DFT results

When the gas-phase reaction vtms → CH3CHCH2 + Si(CH3)2 (vtms: vinyltrimethylsilane, SiC5H12) is calculated with CCSD(T)//PBE0-D3(BJ) (remark: not checked against measurements), the reaction enthalpy at 298 K is 258.6 kJ/mol.